{"compound": "CaMgAl", "space_group": "P-62m", "system": "(10-10) surface plane, t_film = 6.8 Å", "method": "HSE03", "remark": "doubtful", "electronic DOS in a window of about ±0.2 eV centered on the Fermi energy [states/eV per atom]": 0.698}